Calculated properties

DFT (PBEsol) gives the (010) VWCo2Si2 surface (No. 26) (6.8 Å film) a DOS within ~0.2 eV of E_F of 1.139 states/eV per atom.

DFT (PBEsol) predicts that the (10-10) Zr2InC MAX phase surface (11.5 Å film) has a DOS within ~0.2 eV of E_F of 0.582 states/eV per atom.

optB88-vdW predicts that a two-dimensional crystal of Ni2SeTe (No. 160) (1 layer) has a DOS within ~0.2 eV of E_F of 0.957 states/eV per atom.

DFT (PBE) predicts that a thin (100)-oriented layer of W4Mo (about 13 Å thick ({211} on the underlying cubic axes), with Co for the outermost W) has a DOS within ~0.2 eV of E_F of 0.781 states/eV per atom.

DFT (PBE) predicts that the (100) Pd2GeSi surface (No. 31) (5.2 Å film) has a DOS within ~0.2 eV of E_F of 0.375 states/eV per atom.

DFT-LDA predicts that the (111) Ti3Sn surface (No. 221) (9.6 Å film) has a DOS within ~0.2 eV of E_F of 1.471 states/eV per atom.

revPBE gives the (001) C54 titanium disilicide surface (No. 70) (6.4 Å film) a DOS within ~0.2 eV of E_F of 0.912 states/eV per atom.

DFT (PBE) gives the (11-20) NiAs-type platinum monobismuthide surface (6.5 Å film) a DOS within ~0.2 eV of E_F of 0.558 states/eV per atom.